Calculated properties

Co2PdNi (space group P-6m2) by GGA-PBEsol -> volume 12 Å³ per atom
TiNb2Ge6 (space group C222) by HSE03 -> volume 16 Å³ per atom
VW2CN2 (space group P-6m2) by GGA-PBEsol -> density of states within about 0.4 eV of the Fermi level 0.346 states/eV per atom
Pt2CuAl2 (space group P4/mbm), Ir substituting for Pt, 1 in 12 by r²SCAN -> lattice constant a 7.241 Å, lattice constant c 2.811 Å, mean distance from the doped site to its 11 nearest neighbours 2.657 Å, change in volume per atom -0.224 %
InGa5P3Sb3 (space group P1), neutral Sb-on-Ga antisite (site 2 of 5), 24-atom cell, from the pure elements by r²SCAN (remark: doubtful) -> formation energy 2.1 eV
Pt5Ni3Si8 (space group Pm), neutral Pt monovacancy (site 1 of 5), 32-atom cell by GGA-PBEsol -> density of states within about 0.4 eV of the Fermi level 0.256 states/eV per atom
Hf3Ta2S5Se5 (space group P3m1) by rev-vdW-DF2 -> density of states within about 0.4 eV of the Fermi level 0.326 states/eV per atom
Sn3S4Se2 (space group R3) by rVV10 -> formation energy -0.4 eV per atom
NbIrCo2 (space group P4/mmm), neutral Co vacancy, 32-atom cell, from the pure elements by HSE (remark: doubtful: it includes the strain energy of another functional's geometry) -> formation energy 1.9 eV
ZrTiO4 (space group P-42_1m), (100) surface, 4.7 Å film by HSE -> electron affinity 3.6 eV
BaAu2Ga2 (space group I4/mmm), (100) surface, 4.5 Å film by WC -> work function 3.3 eV
NaLi2MoO3F3 (space group R3) by CHGNet 0.3.0 (machine-learned potential) -> elastic constant C44 16.46 GPa, highest zone-centre vibration of the computed cell 835.1 cm⁻¹, energy of mixing from Na3MoO3F3 and Li3MoO3F3 in the R3 structure -3.943 meV/atom, Poisson's ratio (Hill average) 0.296, longitudinal speed of sound in a polycrystal 4.379 km/s, transverse speed of sound in a polycrystal 2.356 km/s
AuAgIn (space group I4mm), (110) surface, 11.2 Å film by HISS (remark: doubtful: it includes the strain energy of another functional's geometry) -> surface energy 0.6 J/m²
benitoite-type BaSi4O9, Bi on the Si site (6-fold site), 1 in 8 by GGA-PBEsol -> reflectance at 589 nm 10.45 %, refractive index at 589 nm 1.942, extinction coefficient at 589 nm 0.138, refractive index at 193 nm 2.141, extinction coefficient at 193 nm 0.248
YScIn2N4 (space group P2_1/m), (010) surface, 6.6 Å film by GGA-PBEsol -> electron affinity 3.9 eV
VWIr2 (space group P4/mmm), neutral Ir-on-vanadium antisite defect, 32-atom cell, from the pure elements by r2SCAN+SOC -> formation energy 0.4 eV
Y4CSe2 (space group Cmmm) by r²SCAN -> density of states within about 0.4 eV of the Fermi level 0.536 states/eV per atom
VCr (space group Fd-3m), (111) surface, 13.3 Å film by r²SCAN -> mean distance to the nearest neighbour 2.389 Å, distance between the film's outermost nuclei 11.91 Å, shortest distance between two atoms 2.181 Å
NbW (space group Amm2), (010) surface, 11.2 Å film by HSE12s (remark: doubtful: it includes the strain energy of another functional's geometry) -> surface energy 3.6 J/m²
Cr4Ru (space group I4/m) by TM -> calculated band gap 0.0 eV
Ta2W (space group Cmcm), (110) surface, 9.4 Å film by r²SCAN -> density of states within about 0.2 eV of the Fermi level 0.900 states/eV per atom
HoPd2Si2 (space group I4/mmm) by PBEsol+DMFT -> largest lasting moment of a d shell in the paramagnet 0.010 μB, largest instantaneous moment of a d shell 0.751 μB, mass enhancement of the quasiparticles 1.013
CdZn3Se3Te (space group R3m), neutral Zn vacancy, 32-atom cell by EV93 -> calculated widest gap near the Fermi level 1.584 eV, calculated gap between filled and empty levels 0.000 eV
ZrTiAg, (101) film, about 10 Å thick, with Au for the outermost Ag by BEEF-vdW -> net magnetic moment 0.1 μB per atom
Ag2HgSiSe2Te2 (space group Aem2) by MACE-MPA-0+D3(BJ) (machine-learned potential) -> formation energy -0.1 eV per atom
Cd3HgSe4 (space group Amm2) by r²SCAN -> hole mass (harmonic mean over directions) 0.137 m_e, shear modulus (Hill average) 14.83 GPa, Young's modulus (Hill average) 40.61 GPa, Poisson's ratio (Hill average) 0.369, longitudinal speed of sound in a polycrystal 3.422 km/s, transverse speed of sound in a polycrystal 1.561 km/s
PtNi3 (space group I4/mmm) by HSE (remark: doubtful: it includes the strain energy of another functional's geometry) -> formation energy -0.2 eV per atom
NiCuAl3 (space group R3m), (11-20) surface, 6.9 Å film by GGA-PBEsol -> calculated band gap 0.0 eV
Nb8Ir (space group I4/mmm), (100) surface, 9.7 Å film by GGA-PBEsol -> surface energy 3.0 J/m²
Sc4SnC2Se (space group P-6m2) by HISS -> density of states within about 0.4 eV of the Fermi level 0.169 states/eV per atom
Ta2MoSi2C5 (space group P3m1) by PET-MAD-S 1.6 (machine-learned potential) -> bulk modulus 209 GPa
Zr4PdAg (space group P4/mmm), neutral Pd-on-Zr antisite defect (13-fold site), 24-atom cell by GGA-PBEsol -> density of states within about 0.4 eV of the Fermi level 0.821 states/eV per atom